DFT results

AlN (wurtzite), Mg content 16.7% and Hf content 16.7% of cation sites ((0001) film, ε_xx = ε_yy = -3%, single SQS cell (Al₃₂Mg₈Hf₈N₄₈), single ferroelectric domain) was studied in r2SCAN meta-GGA (remark: not checked against measurements), where its e33 equals 1.42 C/m², its e31 equals -0.75 C/m², its e15 equals -0.51 C/m² and its piezoelectric stress constant e31,f of a clamped thin film equals -1.31 C/m².
polar orthorhombic (Pca21) Hf₀.₅Zr₀.₅O₂ with Lu on 6.25% of the cation sites and Ta on 6.25% of the cation sites (at zero stress, single quasirandom Hf₁₄Zr₁₄Lu₂Ta₂O₆₄ supercell without domain walls, tensor axes: 1 long axis, 3 along P (P = 0 in fluorite)) was studied in GGA-PBEsol (remark: not checked against measurements), where its e33 equals -1.41 C/m², its e31 equals -1.61 C/m², its e32 equals -1.53 C/m², its e15 equals -0.24 C/m² and its e24 equals 0.74 C/m².
Within HSE06 hybrid DFT, polar orthorhombic (Pca21) HfO₂ with Sc on 6.25% of the cation sites and Ta on 6.25% of the cation sites (at zero stress, single quasirandom Hf₂₈Sc₂Ta₂O₆₄ supercell without domain walls, tensor axes: 1 long axis, 3 along P (P = 0 in fluorite)) (remark: not checked against measurements) is found to have an e33 of -1.31 C/m², an e31 of -2.05 C/m², an e32 of -1.45 C/m², an e15 of -0.35 C/m² and an e24 of 0.54 C/m².
the polar Pca2₁ phase of HfO₂ with 6.25 cat.% La and compensating vacancies on 1.56% of O sites ((111) film, +1% biaxial strain, Hf₃₀La₂O₆₃ SQS cell, single domain, axis 1 = long axis, axis 3 ∥ P (fluorite reference)) was studied in DFT-LDA (remark: not checked against measurements), where its e33 equals -1.40 C/m², its e31 equals -1.53 C/m², its e32 equals -1.46 C/m², its e15 equals -0.22 C/m² and its e24 equals 0.67 C/m².
Within GGA-PBEsol, polar orthorhombic (Pca21) Hf₀.₅Zr₀.₅O₂ with Ti on 12.5% of the cation sites ((111) film, 0% biaxial strain, Hf₁₄Zr₁₄Ti₄O₆₄ SQS cell, single domain, axis 1 = long axis, axis 3 ∥ P (fluorite reference)) (remark: not checked against measurements) is found to have an e33 of -2.08 C/m², an e31 of -3.24 C/m², an e32 of -2.40 C/m², an e15 of -0.54 C/m² and an e24 of 0.75 C/m².
polar orthorhombic (Pca21) ZrO2 with Ce on 6.25% of the cation sites (stress-free, one quasi-random Zr30Ce2O64 cell, single domain, axis 1 the long one and 3 along the polarization as counted from fluorite) was studied in GGA-PBEsol (remark: not checked against measurements), where its e33 equals -1.66 C/m², its e31 equals -1.50 C/m², its e32 equals -1.80 C/m², its e15 equals -0.21 C/m² and its e24 equals 0.78 C/m².
Within GGA-PBEsol, the polar Pca2₁ phase of Hf₀.₅Zr₀.₅O₂ with 3.12 cat.% Ba and compensating vacancies on 1.56% of O sites ((111) film, -1% biaxial strain, Zr₁₆Hf₁₅BaO₆₃ SQS cell, single domain, axis 1 = long axis, axis 3 ∥ P (fluorite reference)) (remark: not checked against measurements) is found to have an e33 of -1.68 C/m², an e31 of -1.33 C/m², an e32 of -1.79 C/m², an e15 of -0.20 C/m² and an e24 of 0.66 C/m².
wurtzite AlN doped with 16.7% La on the cation sites, with the dopants aligned in continuous columns along the c axis (relaxed lattice, Al₄₀La₈N₄₈ simulation cell, single ferroelectric domain) was studied in r²SCAN+rVV10 (remark: not checked against measurements), where its e33 equals 0.90 C/m², its e31 equals -0.49 C/m², its e15 equals -0.54 C/m² and its piezoelectric stress constant e31,f of a clamped thin film equals -0.72 C/m².
polar orthorhombic ZrO₂ with both Sn substitution (6.25% of cation sites) and uncompensated O-site vacancies (3.12% of O sites) (at zero stress, single quasirandom Zr₃₀Sn₂O₆₂ supercell without domain walls, tensor axes: 1 long axis, 3 along P (P = 0 in fluorite)) was studied in r2SCAN meta-GGA (remark: not checked against measurements), where its e33 equals -1.15 C/m², its e31 equals -2.00 C/m², its e32 equals -2.02 C/m², its e15 equals -0.40 C/m² and its e24 equals 0.69 C/m².
polar orthorhombic (Pca21) ZrO2 with Si on 12.5% of the cation sites, with the dopants filling adjacent cation planes in turn, normal to the polar phase's a axis (stress-free, Zr28Si4O64 cell, single domain, axis 1 the long one and 3 along the polarization as counted from fluorite) was studied in HSE06 hybrid DFT (remark: not checked against measurements; functionals disagree widely), where its e33 equals -1.14 C/m².
Within r²SCAN+rVV10, GaN (wurtzite), Y content 41.7% of cation sites (σ = 0, monodomain, single SQS configuration, Ga₂₈Y₂₀N₄₈) (remark: not checked against measurements) is found to have an e33 of 2.07 C/m², an e31 of -0.67 C/m², an e15 of -0.37 C/m² and a piezoelectric stress constant e31,f of a clamped thin film of -1.99 C/m².
wurtzite AlN with Gd on 16.7% of the cation sites ((0001) film at -2% biaxial strain, one quasi-random Al40Gd8N48 cell, single domain) was studied in r²SCAN+rVV10 (remark: not checked against measurements), where its e33 equals 1.19 C/m², its e31 equals -0.75 C/m², its e15 equals -0.58 C/m² and its piezoelectric stress constant e31,f of a clamped thin film equals -1.18 C/m².
polar orthorhombic (Pca21) Hf0.5Zr0.5O2 with Mn on 6.25% of the cation sites and compensating vacancies on 3.12% of the O sites (stress-free, one quasi-random Hf15Zr15Mn2O62 cell, single domain, axis 1 the long one and 3 along the polarization as counted from fluorite) was studied in HSE06 hybrid DFT (remark: not checked against measurements), where its e33 equals -0.99 C/m², its e31 equals -1.52 C/m², its e32 equals -1.45 C/m², its e15 equals -0.24 C/m² and its e24 equals 0.50 C/m².
the polar Pca2₁ phase of HfO₂ with 6.25 cat.% Sc and compensating vacancies on 1.56% of O sites ((001) film, 0% biaxial strain, Hf₃₀Sc₂O₆₃ SQS cell, single domain, axis 1 = long axis, axis 3 ∥ P (fluorite reference)) was studied in r²SCAN+rVV10 (remark: not checked against measurements), where its e33 equals -1.25 C/m², its e31 equals -1.36 C/m², its e32 equals -1.34 C/m², its e15 equals -0.20 C/m² and its e24 equals 0.61 C/m².
Within r²SCAN+rVV10, Al₀.₆₇Sc₀.₃₃N (wurtzite), B content 16.7% of cation sites ((0001) film, ε_xx = ε_yy = -3%, single SQS cell (Al₂₄Sc₁₆B₈N₄₈), single ferroelectric domain) (remark: not checked against measurements) is found to have an e33 of 1.37 C/m², an e31 of -0.83 C/m², an e15 of -0.42 C/m² and a piezoelectric stress constant e31,f of a clamped thin film of -1.51 C/m².
Within HSE06 hybrid DFT, polar orthorhombic (Pca21) ZrO2 with Si on 3.12% of the cation sites and uncompensated vacancies on 3.12% of the O sites (stress-free, one quasi-random Zr31SiO62 cell, single domain, axis 1 the long one and 3 along the polarization as counted from fluorite) (remark: not checked against measurements) is found to have an e33 of -1.61 C/m², an e31 of -1.55 C/m², an e32 of -1.21 C/m², an e15 of -0.24 C/m² and an e24 of 1.01 C/m².
Within r2SCAN meta-GGA, wurtzite Al0.67Sc0.33N with B on 8.33% of the cation sites ((0001) film at -2% biaxial strain, one quasi-random Al28Sc16B4N48 cell, single domain) (remark: not checked against measurements) is found to have an e33 of 1.61 C/m², an e31 of -0.72 C/m², an e15 of -0.39 C/m² and a piezoelectric stress constant e31,f of a clamped thin film of -1.58 C/m².
AlN (wurtzite), Lu content 50% of cation sites (σ = 0, monodomain, single SQS configuration, Al₂₄Lu₂₄N₄₈) was studied in DFT-LDA (remark: not checked against measurements), where its e33 equals 2.98 C/m², its e31 equals -0.82 C/m², its e15 equals -0.19 C/m² and its piezoelectric stress constant e31,f of a clamped thin film equals -3.35 C/m².
Within GGA-PBEsol, wurtzite AlN with Zn on 8.33% of the cation sites and Zr on 8.33% of the cation sites ((0001) film at +1% biaxial strain, one quasi-random Al40Zn4Zr4N48 cell, single domain) (remark: not checked against measurements) is found to have an e33 of 2.10 C/m², an e31 of -0.64 C/m², an e15 of -0.28 C/m² and a piezoelectric stress constant e31,f of a clamped thin film of -1.52 C/m².
Within r²SCAN+rVV10, the polar Pca2₁ phase of ZrO₂ with 6.25 cat.% Ba and compensating vacancies on 3.12% of O sites (at zero stress, single quasirandom Zr₃₀Ba₂O₆₂ supercell without domain walls, tensor axes: 1 long axis, 3 along P (P = 0 in fluorite)) (remark: not checked against measurements) is found to have an e33 of -1.72 C/m², an e31 of -1.61 C/m², an e32 of -2.31 C/m², an e15 of -0.34 C/m² and an e24 of 0.52 C/m².
polar orthorhombic (Pca21) ZrO₂ with Ge on 6.25% of the cation sites ((001) film, +1% biaxial strain, Zr₃₀Ge₂O₆₄ SQS cell, single domain, axis 1 = long axis, axis 3 ∥ P (fluorite reference)) was studied in r²SCAN+rVV10 (remark: not checked against measurements), where its e33 equals -2.07 C/m², its e31 equals -2.55 C/m², its e32 equals -2.05 C/m², its e15 equals -0.46 C/m² and its e24 equals 0.91 C/m².
Within DFT-LDA, HfO₂ (polar orthorhombic, Pca2_1) co-doped with Y on 12.5% and Si on 6.25% of cation sites, with charge-compensating vacancies on 3.12% of the O sublattice (at zero stress, single quasirandom Hf₂₆Y₄Si₂O₆₂ supercell without domain walls, tensor axes: 1 long axis, 3 along P (P = 0 in fluorite)) (remark: not checked against measurements; functionals disagree widely) is found to have an e33 of -1.41 C/m².
Within DFT-LDA, wurtzite AlN with Sc on 41.7% of the cation sites ((0001) film at +1% biaxial strain, one quasi-random Al28Sc20N48 cell, single domain) (remark: not checked against measurements; functionals disagree widely) is found to have an e33 of 4.19 C/m².
Within GGA-PBEsol, wurtzite Zn0.67Mg0.33O with Ca on 8.33% of the cation sites (stress-free, one quasi-random Zn28Mg16Ca4O48 cell, single domain) (remark: not checked against measurements) is found to have an e33 of 1.55 C/m², an e31 of -0.62 C/m², an e15 of -0.45 C/m² and a piezoelectric stress constant e31,f of a clamped thin film of -1.59 C/m².
polar orthorhombic (Pca21) ZrO2 with Be on 3.12% of the cation sites and compensating vacancies on 1.56% of the O sites ((001) film at +2% biaxial strain, one quasi-random Zr31BeO63 cell, single domain, axis 1 the long one and 3 along the polarization as counted from fluorite) was studied in r²SCAN+rVV10 (remark: not checked against measurements), where its e33 equals -3.34 C/m², its e31 equals -2.89 C/m², its e32 equals -2.84 C/m², its e15 equals 0.05 C/m² and its e24 equals 0.62 C/m².
the polar Pca2₁ phase of Hf₀.₅Zr₀.₅O₂ with 18.8 cat.% Er and compensating vacancies on 4.69% of O sites (at zero stress, single quasirandom Hf₁₃Zr₁₃Er₆O₆₁ supercell without domain walls, tensor axes: 1 long axis, 3 along P (P = 0 in fluorite)) was studied in HSE06 hybrid DFT (remark: not checked against measurements; the polar phase is strongly distorted; a more distorted form of the stress-free polar phase is lower; functionals disagree widely), where its e33 equals -0.49 C/m².
Within r²SCAN+rVV10, the polar Pca2₁ phase of HfO₂ with 6.25 cat.% Nd and compensating vacancies on 1.56% of O sites ((111) film, -2% biaxial strain, Hf₃₀Nd₂O₆₃ SQS cell, single domain, axis 1 = long axis, axis 3 ∥ P (fluorite reference)) (remark: not checked against measurements) is found to have an e33 of -1.58 C/m², an e31 of -1.09 C/m², an e32 of -1.56 C/m², an e15 of -0.06 C/m² and an e24 of 0.65 C/m².
Within DFT-LDA, the polar Pca2₁ phase of ZrO₂ with 6.25 cat.% Gd and compensating vacancies on 1.56% of O sites ((001) film, -1% biaxial strain, Zr₃₀Gd₂O₆₃ SQS cell, single domain, axis 1 = long axis, axis 3 ∥ P (fluorite reference)) (remark: not checked against measurements; functionals disagree widely) is found to have an e33 of 0.80 C/m².
Within GGA-PBEsol, GaN in the B4 (wurtzite) structure (monodomain (0001) layer at a biaxial strain of -2%) (remark: not checked against measurements) is found to have an e33 of 0.55 C/m², an e31 of -0.63 C/m², an e15 of -0.40 C/m² and a piezoelectric stress constant e31,f of a clamped thin film of -0.76 C/m².
the polar Pca2₁ phase of HfO₂ with 12.5 cat.% Al and compensating vacancies on 3.12% of O sites ((001) film, -2% biaxial strain, Hf₂₈Al₄O₆₂ SQS cell, single domain, axis 1 = long axis, axis 3 ∥ P (fluorite reference)) was studied in r²SCAN+rVV10 (remark: not checked against measurements; a more distorted form of the stress-free polar phase is lower), where its e33 equals -1.70 C/m², its e31 equals -1.42 C/m², its e32 equals -1.67 C/m², its e15 equals -0.15 C/m² and its e24 equals 0.47 C/m².
AlN (wurtzite), Li content 8.33% and Hf content 16.7% of cation sites (σ = 0, monodomain, single SQS configuration, Al₃₆Hf₈Li₄N₄₈) was studied in r2SCAN meta-GGA (remark: not checked against measurements), where its e33 equals 2.28 C/m², its e31 equals -0.60 C/m², its e15 equals -0.35 C/m² and its piezoelectric stress constant e31,f of a clamped thin film equals -1.73 C/m².
wurtzite AlN with In on 8.33% of the cation sites ((0001) film at +3% biaxial strain, one quasi-random Al44In4N48 cell, single domain) was studied in GGA-PBEsol (remark: not checked against measurements), where its e33 equals 2.13 C/m², its e31 equals -0.47 C/m², its e15 equals -0.17 C/m² and its piezoelectric stress constant e31,f of a clamped thin film equals -1.30 C/m².